Simulation summary

* amorphous SiO2 with a methylated surface, used as a model of SiOCH, having 2.8 Si-CH3 and 1.4 OH per square nanometer, reaction OH* + APTES → C9H22NO3Si* + H2O (APTES = (3-aminopropyl)triethoxysilane), at a gas pressure of 10 Pa, in a 1.45 nm² simulation cell: transition-state theory on ωB97M-V//r2SCAN+rVV10 (remark: r2SCAN+rVV10 missed its lab check on sticking probabilities; one patch of a glass that a learned potential made; the slab may have a lower form; with estimated vibrations) log10(k/s⁻¹) from the adsorbed state at 250 °C -5.1
* gaseous W(iPr)F5: PBE0-D3(BJ) R(W-C), central atom-ligand 2.126 Å, closest W-F separation between the central atom and its ligands 1.846 Å, maximum centre–ligand W–F bond distance 1.856 Å, IAO partial charge of the central W atom 2.30 e, Bader partial charge on the W centre 3.20 e
* a Si dangling bond (backed by three C) near the interface of SiO2 on the polar faces of 4H-SiC, 0.8 Å into the 4H-SiC from interface 1, the Si face, (0001), of 4H-SiC against SiO2, total charge 0, reaction: Si• + H2 → Si-H + H: r2SCAN+rVV10 (remark: one path at one site in one model; the released atom ends up bonded, not free; the same calculation in HSE06 missed its lab check) EIS relative to neutral DB + H2(g) -0.05 eV, apparent reaction barrier measured from the isolated neutral dangling bond and gaseous H2 0.82 eV, FS energy referenced to the separated reactants, neutral dangling bond and gas-phase H2 -1.24 eV, reaction energy at infinite separation of reactants and products 1.00 eV
* ML MoS2, one impact of a neutral 5 eV H atom, incident along the normal, on a line that passes 1.44 Å from S at the top and 1.89 Å from S at the top, slab at 0 K, at the moment of the greatest force on the projectile: PBEsol on r2SCAN geometries (remark: not checked against measurements; one trajectory, not a mean) E_pot relative to the resting slab plus the isolated projectile 0.17 eV